HSE06 on r2SCAN geometries predicts that a Ga atom (bonded to 4 O at 1.79 to 1.89 Å) in InGaZnO4 (amorphous) (quenched structure 1, no defects) (remark: such values missed their lab check; a learned potential made the glass) has a ⁷¹Ga quadrupole coupling C_Q (eQV_zz/h) of 17.1 MHz.